DFT results

hexagonal InBNP (P-6m2) (on the lattice of GaBNP) was studied in rev-vdW-DF2, where its average nearest-neighbor distance equals 2.023 Å and its mean distance between the indium site and the 3 closest atoms equals 2.023 Å. orthorhombic Te2V2O9 (Fdd2) (+2% biaxial strain in the (001) plane, other dimensions held) was studied in DFT-PBE, where its average nearest-neighbor distance equals 1.790 Å, its minimum distance from V to its nearest neighbors equals 1.620 Å and its d_max from V to its first coordination shell equals 2.108 Å.